Computed values

Q: What does HSE06 give for a complex of C on the O site and a vacancy on the O sublattice (C_{O}–V_{O}) in monoclinic ZrO2?
A: The association energy (EF at midgap, positive = bound) is -0.06 eV, the association energy (EF at the CBM, positive = bound) is 0.02 eV and the association energy (neutral pair from neutral constituents, positive = bound) is 3.53 eV.

Q: What does HSE06 give for a complex of C on the Ga site and Fe on the Ga site (C_{Ga}–Fe_{Ga}) in GaN?
A: The association energy (EF at the VBM, positive = bound) is 0.24 eV, the association energy (EF at midgap, positive = bound) is 0.09 eV, the association energy (EF at the CBM, positive = bound) is 0.81 eV and the association energy (neutral pair from neutral constituents, positive = bound) is 1.26 eV.